{"formula": "w-BN", "case": "neutral Va_B, in-plane strain: +1.5% biaxial, plane: (0001), cell size: 48 atoms, μ_B at the B-rich limit", "xc": "WC", "remark": "doubtful: it includes the strain energy of another functional's geometry", "formation enthalpy [eV]": 7.93}
{"formula": "GeSiCSn", "sg": "P3m1", "case": "(11-20) facet, 3.7 Å thin film", "xc": "PBE+D3(BJ)", "ionization energy [eV]": 4.70}